DFT results

Q: What does transition-state theory on ωB97M-V//r2SCAN+rVV10 give for the reaction O-[C3H9Si]* + SiH2(NEt2)2 → O-SiH2(NEt2)* + [C3H9Si]NEt2 (SiH2(NEt2)2 = bis(diethylamino)silane) at a full inhibitor layer of (dimethylamino)trimethylsilane (bound by SiMe3(NMe2) + H* → SiC3H9* + C2H7N; 0.7 per nm²) on methylated amorphous SiO2 (a model of SiOCH), with 2.8 Si-CH3 and 1.4 OH per nm² (1.45 nm² cell, gas at 10 Pa) (remark: not checked against measurements; an unconfirmed saddle; one patch of a glass that a learned potential made; the slab may have a lower form; with estimated vibrations)?
A: The log10 of the net rate per site in s⁻¹ at 150 °C, ignoring competing reactions is -15.4, the log10 of the net rate per site in s⁻¹ at 250 °C, ignoring competing reactions is -13.1 and the log10 of the net rate per site in s⁻¹ at 350 °C, ignoring competing reactions is -11.5.

Task: estimate the transition-state theory on rev-vdW-DF2//r2SCAN+rVV10 result for the reaction RuO4 → RuO4* (in which the surface's Si-N bond parts) at a full inhibitor layer of butyltrihydroxysilane (bound by Si(nBu)(OH)3 + NH2* → SiC4H11O3* + NH3; 3.4 per nm²), less one molecule per cell, on amorphous Si3N4, surface groups: 4.3 NH2/nm² + 4.3 NH/nm² (1.16 nm² slab cell, gas phase at 10 Pa) (remark: not checked against measurements; a structure isn't fully relaxed; from a constrained structure, not a true saddle; its edge-sharing tetrahedra may be unusually reactive; one patch of a glass that a learned potential made; other bonds change too; the final products' energy is unknown; the reference layer relaxed to a lower form; the slab has a lower form; with estimated vibrations).
Answer: log10 of the net rate per site in s⁻¹ at 150 °C, ignoring competing reactions -45.2, log10 of the net rate per site in s⁻¹ at 250 °C, ignoring competing reactions -36.4 and log10 of the net rate per site in s⁻¹ at 350 °C, ignoring competing reactions -30.4

Q: What does transition-state theory on r2SCAN+rVV10 give for the reaction Hf(NMe2)4 → C8H23HfN4* + H* (by C-H scission; Hf(NMe2)4 = tetrakis(dimethylamido)hafnium) at a full inhibitor layer of 1,2-ethanedithiol (bound by ethanedithiol → C2H4* + 2 S* + H2; 2.0 per nm²) on clean (110) facet of W (1.48 nm² slab cell, gas phase at 10 Pa) (remark: not checked against measurements; assumes that the H is carried off; the inhibitors move aside, over an unknown barrier; with estimated vibrations)?
A: The log10 of the net rate per site in s⁻¹ at 150 °C, ignoring competing reactions is 2.9, the log10 of the net rate per site in s⁻¹ at 250 °C, ignoring competing reactions is 1.1 and the log10 of the net rate per site in s⁻¹ at 350 °C, ignoring competing reactions is -0.1.

Task: estimate the transition-state theory on r2SCAN+rVV10 result for the reaction [CH3O3S]* + HfCl4 → Cl* + [CH3O3S]HfCl3* at a full inhibitor layer of methanesulfonic acid (bound by MeSO3H + OH* → CH3SO3* + H2O; 4.2 per nm²), less one molecule per cell, on amorphous HfO2 with 6.7×10¹⁴ OH/cm² (1.19 nm² slab cell, gas phase at 10 Pa) (remark: not checked against measurements; one patch of a glass that a learned potential made; other bonds change too; the product can fall back, so it assumes a further step that takes 1 s; the reference layer relaxed to a lower form; with estimated vibrations).
Answer: log10 of the net rate per site in s⁻¹ at 150 °C, ignoring competing reactions -5.7, log10 of the net rate per site in s⁻¹ at 250 °C, ignoring competing reactions -6.3 and log10 of the net rate per site in s⁻¹ at 350 °C, ignoring competing reactions -7.4

Task: estimate the transition-state theory on optB88-vdW//r2SCAN+rVV10 result for the reaction Hf(NMe2)4 → Hf(NMe2)3* + NMe2* (Hf(NMe2)4 = tetrakis(dimethylamido)hafnium) at a full inhibitor layer of 1-octanethiol (bound by OctSH → C8H17S* + ½ H2; 6.1 per nm²) on clean (111) facet of Cu (1.48 nm² slab cell, gas phase at 10 Pa) (remark: not checked against measurements; a structure isn't fully relaxed; a surface atom is drawn up, over an unknown barrier; from a constrained structure, not a true saddle; its electronic state is in doubt; the final products' energy is unknown; with estimated vibrations).
Answer: log10 of the net rate per site in s⁻¹ at 150 °C, ignoring competing reactions -40.8, log10 of the net rate per site in s⁻¹ at 250 °C, ignoring competing reactions -34.1 and log10 of the net rate per site in s⁻¹ at 350 °C, ignoring competing reactions -29.4

Task: estimate the transition-state theory on HSE06-D3(BJ)//r2SCAN+rVV10 result for the reaction Ru(dmbd)(CO)2* + H2 → Ru(dmbd)(CO)(H2)* + CO (with the co-reactant's H-H bond parted) on amorphous Al2O3 with 7.2 OH per nm², carrying the product of Ru(dmbd)(CO)3 → Ru(dmbd)(CO)2* + CO (1.11 nm² cell, gas at 10 Pa) (remark: not checked against measurements; one patch of a glass that a learned potential made; the slab has a lower form; with estimated vibrations).
Answer: log10 of the net rate per site in s⁻¹ at 150 °C, ignoring competing reactions -17.1, log10 of the net rate per site in s⁻¹ at 250 °C, ignoring competing reactions -13.3, log10 of the net rate per site in s⁻¹ at 350 °C, ignoring competing reactions -10.8 and log10 of the net rate per site in s⁻¹ at 450 °C, ignoring competing reactions -8.9

Task: estimate the transition-state theory on r2SCAN+rVV10 result for the reaction H2 → H* + H* (with one H going to the surface's O) on Ru(0001) with a (2×2) overlayer of 0.25 ML O in hcp hollow sites (1.01 nm² slab cell, gas phase at 10 Pa) (remark: this method missed its lab check on barriers; the product can fall back, so it assumes a further step that takes 1 s; with estimated vibrations).
Answer: log10 of the net rate per site in s⁻¹ at 150 °C, ignoring competing reactions -5.7, log10 of the net rate per site in s⁻¹ at 250 °C, ignoring competing reactions -6.7, log10 of the net rate per site in s⁻¹ at 350 °C, ignoring competing reactions -7.3 and log10 of the net rate per site in s⁻¹ at 450 °C, ignoring competing reactions -7.8

Task: estimate the transition-state theory on optB88-vdW//r2SCAN+rVV10 result for the reaction WF6 → WF5* + F* at a full inhibitor layer of acetylacetone (enol) (bound by Hacac → C5H7O2* + ½ H2; 3.4 per nm²), less one molecule per cell, on clean TiN(100) (1.78 nm² slab cell, gas phase at 10 Pa) (remark: not checked against measurements; from a constrained structure, not a true saddle; its electronic state is in doubt; the adsorbed precursor is ionized, so this holds only at about one per cell; the rate leaves out the wait in a deeper state, so may be far too fast; the top may be a constrained point on the way into the layer; with estimated vibrations).
Answer: log10 of the net rate per site in s⁻¹ at 250 °C, ignoring competing reactions 4.1, log10 of the net rate per site in s⁻¹ at 400 °C, ignoring competing reactions 4.1 and log10 of the net rate per site in s⁻¹ at 550 °C, ignoring competing reactions 3.9